Calculated properties

crystal & symmetry & case & functional & remark & result \\
\hline
orthorhombic MnCo$_3$Ga$_2$ & Cmmm, no. 65 & - & SevenNet-0 (machine-learned potential) & without LO-TO splitting & ω$_{max}$(Γ) 257 cm⁻¹ \\
tetragonal MgY$_2$Pd$_3$Al$_4$ & P-4m2, no. 115 & Cu at the Pd position (Cu$_{Pd}$) (8-fold site), 1-in-12 replacement & r2SCAN & - & DOS near E$_F$ (about ±0.4 eV) 0.548 states/eV per atom \\
monoclinic Ir$_2$Ga$_9$ & Pc, no. 7 & Si at the Ga position (Si$_{Ga}$) (site 4 of 9), 1-in-36 replacement & r2SCAN & - & substitution energy E$_{sub}$ 0.31 eV \\
Ir$_2$Co$_2$NiAl$_5$ & - & (110) slab, approximately 8 Å in thickness, {101}-oriented in the parent tetragonal frame, silver in place of the outermost aluminum & LDA & - & DOS near E$_F$ (about ±0.2 eV) 0.620 states/eV per atom; spin polarisation near the Fermi level -19.77 %; largest atomic spin magnetic moment 0.954 μ_B \\
monoclinic CaBiO$_3$(0 1 0) & P2$_1$/c, no. 14 & 12.0 Å thick & TM & - & EA 3.34 eV \\
tetragonal Ni$_7$GaP$_2$(1 0 0) & I4/mmm, no. 139 & 3.6 Å thick & optPBE-vdW & - & work function Φ 4.91 eV \\
rhombohedral RbAlC$_2$O$_6$ & R-3, no. 148 & Cd at the Al position (Cd$_{Al}$), 1-in-4 replacement & r2SCAN & - & net spin magnetization integrated over the cell 1 μ_B; largest atomic spin magnetic moment 0.061 μ_B \\
rhombohedral VCoSi & R-3m, no. 166 & neutral Si on the Co site (Si$_{Co}$) (next to 2 Si and 6 V), relative to the pure elements, supercell of 24 atoms & HSE06 & doubtful: it includes the strain energy of another functional's geometry & energy of formation 0.14 eV \\
cubic Cu$_7$BiO$_{12}$ & Im-3, no. 204 & neutral Bi on the Cu site (Bi$_{Cu}$) (4-fold site), simulation box of 40 atoms & HSE06 & - & DOS near E$_F$ (about ±0.4 eV) 0.247 states/eV per atom \\
monoclinic GaAlSbP & Pm, no. 6 & - & r2SCAN & doubtful: it includes the strain energy of another functional's geometry & excess enthalpy over a mechanical mixture of R3m GaAlSb$_2$ and R3m GaAlP$_2$ 74.38 meV per atom \\
orthorhombic V$_{14}$WMo & Cmmm, no. 65 & neutral W on the vanadium site (W$_{V}$) (site 2 of 6), simulation box of 32 atoms & HSE06 & - & DOS near E$_F$ (about ±0.4 eV) 1.077 states/eV per atom \\
La2Rh2Au & P4/mbm & (100) surface, 3.7 Å film & HSE06 & - & DOS near E$_F$ (about ±0.2 eV) 0.527 states/eV per atom \\